Computed values

When Mg5ZnTe6 (space group P-31m) is calculated with OFR2, the energy of mixing from MgTe and ZnTe in the P63/mmc structure is 12.70 meV/atom.